Within RPBE, P-doped Rh Σ5 (310)[001] symmetric tilt grain boundary (fcc) (one solute atom per 0.91 nm²) (remark: the same calculation in r2SCAN missed its lab check) is found to have a segregation energy from a substitutional site in bulk Rh (negative if bound) (most stable site) of -1.73 eV.
Sn at the Rh/SiO2 coincidence phase boundary, (111) plane of Rh against the O-terminated (0001) plane of α-quartz SiO2 (one solute atom per 0.81 nm², matched at 13:4 surface cells, rotated by 13.9°, SiO2 strained by -1.5% and -1.5%) was studied in RPBE (remark: not checked against measurements; an idealized interface, with no sites tried inside the SiO2), where its segregation energy from a substitutional site in bulk Rh (negative if bound) (most stable site) equals -0.89 eV.
Within RPBE, Zn at the coincidence interface of Rh(111) with Ti-terminated TiN(111) (one solute atom per 1.00 nm², matched at 16:13 surface cells, rotated by 13.9°, TiN strained by -0.4% and -0.4%) (remark: not checked against measurements; an idealized interface, with no sites tried inside the TiN) is found to have a segregation energy from a substitutional site in bulk Rh (negative if bound) (most stable site) of -0.14 eV.
F segregant at the Ta-terminated Rh(111)/WC-type TaN(0001) coincidence interface (one solute atom per 1.00 nm², matched at 16:13 surface cells, rotated by 13.9°, TaN strained by 1.5% and 1.5%) was studied in DFT-PBEsol (remark: not checked against measurements; an idealized interface, with no sites tried inside the TaN), where its segregation energy from a substitutional site in bulk Rh (negative if bound) (most stable site) equals -2.90 eV.
Within DFT-r2SCAN, Si segregant at the coincidence interface between Rh(111) and β-Si3N4(0001) (substituting for Rh 1.1 Å from the interface plane, one solute atom per 1.56 nm², matched at 25:3 surface cells, rotated by 30°, Si3N4 strained by 2% and 2%) (remark: not checked against measurements; an idealized interface, with no sites tried inside the Si3N4) is found to have a segregation energy from a substitutional site in bulk Rh (negative if bound) of -0.87 eV.
S at the Rh(111)/bcc Ta(110) coincidence interface (substituting on the most open Rh site, one solute atom per 0.75 nm², matched at 6:5 surface cells, rotated by 19.5°, Ta strained by -0.4% and -2.4%) was studied in DFT-r2SCAN (remark: not checked against measurements; an idealized interface, with no sites tried inside the Ta), where its segregation energy from a substitutional site in bulk Rh (negative if bound) equals -0.62 eV.
Within RPBE, Ti at the Rh/α-Al2O3 coincidence phase boundary, (111) plane of Rh against the Al-terminated (0001) plane of α-Al2O3 (one solute atom per 0.75 nm², matched at 3:1 surface cells, rotated by 30°, Al2O3 strained by -2.2% and -2.2%) (remark: not checked against measurements; an idealized interface, with no sites tried inside the Al2O3; the cell's two interfaces act on each other across the thin layer) is found to have a segregation energy from a substitutional site in bulk Rh (negative if bound) (most stable site) of -0.38 eV.